[r2SCAN+rVV10] GaAs(110) (clean surface), surface As atom (bonded to H and 3 Ga; 0.3 Å below the adsorbate-free surface's top heavy atom) beside the adsorbed product of the step NH3 → NH2* + H* (NH3 dissociates at a bond to H), at a coverage of 0.74/nm² (remark: the product may have lower forms): length of the As–H bond = 1.51 Å, minimum bond distance r_min(As–Ga) = 2.43 Å, maximum As–Ga bond length = 2.56 Å